PBEsol run on Nb1 O4 Sb1 (C2/c) finished: absorption edge at α = 10 μm⁻¹ = 2.222 eV, reflectance R at λ = 589 nm = 31.60 %, refractive index at 589 nm = 3.558, Im(ñ) at 589 nm = 0.181, refractive index at 193 nm = 1.996, Im(ñ) at 193 nm = 1.608 [lab value: Nb1 O4 Sb1 (stibiocolumbite, Pna21): refractive index = 2.46 (at 589 nm, greatest principal value)]